According to rev-vdW-DF2, the dissociation of adsorbed Al(CH3)2Cl into adsorbed Al(CH3)Cl and CH3 on mixed Al/Sc-terminated Al3Sc(111) precovered with 16.4 aluminum atoms per nm² (slab cell with a surface area of 1.16 nm²) (remark: the saddle has no imaginary mode on a rigid slab; the surface itself rearranges) has an Al-C bond length in the transition state (breaking bond) of 2.33 angstrom, a q_ads(TS), net Bader charge of -0.99 e and a change in forward activation energy on including zero-point energy of -0.01 eV.
According to rev-vdW-DF2, the reaction Al(CH3CH(CH2)CH3)2(Cp)* → Al(CH3CH(CH2)CH3)(Cp)* + CH3CH(CH2)CH3* on Al-terminated D023-ZrAl3(110) has an Al-C bond length in the transition state (breaking bond) of 2.37 angstrom, a ν_imag of the transition state (magnitude, slab frozen) of 41 1/cm, a q_ads(TS), net Bader charge of -1.00 e and a change in forward activation energy on including zero-point energy of 0.00 eV.
According to rev-vdW-DF2, the reaction Al(CH3)2(Cp)* → Al(CH3)2* + (Cp)* on Al/Cu-terminated θ-CuAl2(101) has an Al-C bond length in the transition state (breaking bond) of 2.88 angstrom, a ν_imag of the transition state (magnitude, slab frozen) of 89 1/cm, a q_ads(TS), net Bader charge of -0.16 e and a change in forward activation energy on including zero-point energy of -0.02 eV.
At the rev-vdW-DF2 level, the reaction AlH(CH3)* → AlH* + CH3* on Al/Cu-terminated η2-CuAl(001) (axes b < c < a) (remark: the barrier may be too low, as DFT didn't follow the whole path) shows an Al-C bond length in the transition state (breaking bond) of 3.16 angstrom, a ν_imag of the transition state (magnitude, slab frozen) of 39 1/cm, a q_ads(TS), net Bader charge of -0.73 e and a change in forward activation energy on including zero-point energy of -0.03 eV.